{"compound": "Cs4Np3O10", "space_group": "I4/mmm", "method": "DFT-r2SCAN", "E_f [eV/atom]": -2.81}
{"compound": "Sc3Al4", "space_group": "Immm", "method": "DFT-r2SCAN", "E_f [eV/atom]": -0.47}
{"compound": "ZrTiSnC", "space_group": "P63mc", "method": "DFT-r2SCAN", "E_f [eV/atom]": -0.81}
{"compound": "InCrTe3", "space_group": "P21/m", "method": "r2SCAN+rVV10", "E_f [eV/atom]": -0.37}